Calculated properties

Compound, Case, Method, Remark, Work function (WF) of the surface with the adsorbed species [eV]
O(2×2)/Ru(0001) surface with hcp-site O at 1/4 ML coverage, "intact adsorbed GaMe3, coverage 0.99 × 10¹⁴ cm⁻²", r2SCAN on r2SCAN+rVV10 geometries, "at best metastable, as a reacted form is lower", 5.04
TiN(111) with a complete NH monolayer at the would-be N positions, "adsorbed product of the step N-H* + MoO2Cl2 → N-MoO2Cl* + HCl, coverage 1.08 × 10¹⁴ cm⁻²", r2SCAN on r2SCAN+rVV10 geometries, an idealized termination; the product may have lower forms, 4.25
"Ir(111), with a quarter layer of O in fcc hollows (2×2)", "intact adsorbed iPrOH, coverage 0.98 per nm²", r2SCAN on r2SCAN+rVV10 geometries, -, 4.65
adsorbate-free (111) surface of CoSi2 with Si/Co/Si as its top three atomic layers, "intact adsorbed N2O, coverage 0.91 × 10¹⁴ cm⁻²", r2SCAN on r2SCAN+rVV10 geometries, "at best metastable, as a reacted form is lower", 5.43